DFT results

crystal, functional, remark, magnetic moment per atom [μB per atom]
α-Cr, LAK, in its own antiferromagnetic order, 0.00